First-principles data

## RbHfZr$_2$TaN$_5$ (space group #156)
r2SCAN results
volume: 13.1 Å^3/atom